First-principles data

crystal  space group  theory  mean Bader charge (Hf) [e]  mean Bader charge (Pt) [e]  mean Bader charge (Al) [e]
Hf4PtAl  I422  r2SCAN meta-GGA  0.81  -2.74  -0.50